Si diffusion at the SiO2/Si(001) interface via the O–Si⁴⁺–O path (model A, hop around site 31, ∠Si–O–Si = 161° and 148°) / r2SCAN (CP2K, relaxed) / formation energy relative to the atom in crystalline Si 4.53 eV / energy change in the hop -0.936 eV
Ge hopping along O-Si⁴⁺-O in amorphous SiO2 with an oxygen vacancy (around 126: Si-O-Si 162° and 131°) at +1.0% strain / PET-MAD (a learned potential) / formation energy relative to the atom in crystalline Si 3.34 eV / energy change in the hop -1.31 eV